First-principles data

## TcCuF₆ [No. 148]
r²SCAN results
mean distance to the nearest neighbour: 1.930 Å
lattice constant c: 13.91 Å
mean distance from the Cu site to its 6 nearest neighbours: 2.043 Å

## Fe₃Ir₈ [No. 12], +3.38% shear deformation between [001] and [010]
PBEsol results
mean distance to the nearest neighbour: 2.604 Å
shortest distance from Fe to its first shell of neighbours: 2.585 Å
longest distance from Fe to its first shell of neighbours: 2.712 Å

## Pb₄SnSe₃Te₂ [No. 107], +2% biaxial strain parallel to (001), zero out-of-plane strain
HSE06 results
mean distance to the nearest neighbour: 2.993 Å
shortest distance from Pb to its first shell of neighbours: 2.945 Å
longest distance from Pb to its first shell of neighbours: 3.512 Å

## Fe3Ge [Pm-3m], +3% biaxial strain in the (001) plane, other dimensions held
r²SCAN results
mean distance to the nearest neighbour: 2.631 Å
shortest distance from Ge to its first shell of neighbours: 2.631 Å
longest distance from Ge to its first shell of neighbours: 2.669 Å

## In₂GaN₃ [No. 156], in the unit cell of In₂AlN₃
r²SCAN results
mean distance to the nearest neighbour: 2.032 Å
mean distance from the Ga site to its 4 nearest neighbours: 2.007 Å

## PtPd₄Cu₃ [No. 47], in the unit cell of PtAu₄Cu₃
r²SCAN results
mean distance to the nearest neighbour: 2.729 Å
mean distance from the Pd site to its 12 nearest neighbours: 2.775 Å

## V2Pb [I4/mmm], on the lattice of V2Sn
r²SCAN results
mean distance to the nearest neighbour: 2.633 Å
mean distance from the Pb site to its 10 nearest neighbours: 2.828 Å

## Nb₂AlC MAX phase, +2.4% shear deformation between [11̄00] and [112̄0]
r²SCAN results
mean distance to the nearest neighbour: 2.346 Å
shortest distance from C to its first shell of neighbours: 2.174 Å
longest distance from C to its first shell of neighbours: 2.195 Å